DFT results

| crystal | case | theory | remark | result |
|---|---|---|---|---|
| low-density amorphous structure of InGaZnO4 at 5.53 grams per cubic centimetre | O atom (bonded to 1 In and 3 Zn; 3.33 Å from the defect) at an O vacancy (charge 0; the missing O was bonded to 1 Ga and 2 Zn; nearest metals Zn at 1.7 Å, Ga at 1.9 Å, Zn at 2.5 Å, Zn at 3.3 Å and Ga at 3.8 Å) | HSE06 on r2SCAN geometries | such values missed their lab check; a learned potential made the glass; it may ionize in a larger cell | quadrupole coupling C_Q of ¹⁷O 2.05 MHz |
| amorphous In-Zn oxide (In:Zn = 2:1) | O atom (bonded to 2 In and 2 Zn at 1.89 to 2.19 Å), defect-free, quenched sample 2 | LAK on r2SCAN geometries | such values missed their lab check; a learned potential made the glass | quadrupole coupling C_Q of ¹⁷O 2.42 MHz |
| amorphous mixed oxide of indium, gallium and zinc in the atomic proportions 1:1:4 | O atom (bonded to 1 Ga and 3 Zn; 3.16 Å from the defect) at an O vacancy (charge +2; the missing O was bonded to 2 Ga and 1 Zn; nearest metals Zn at 2.6 Å, Ga at 3.0 Å, Zn at 3.1 Å, Ga at 3.1 Å and In at 3.1 Å) | r²SCAN | such values missed their lab check; a learned potential made the glass; includes a lasting rearrangement of the glass | quadrupole coupling C_Q of ¹⁷O -3.83 MHz; field-gradient asymmetry η 0.36 |